Computed values

DFT-HSE06 predicts that Rb2InGaAs2O in Cm (at 2 GPa) has a longest Rb–neighbour distance in the first coordination sphere of 3.038 angstrom and a volumetric strain of -5.996 %.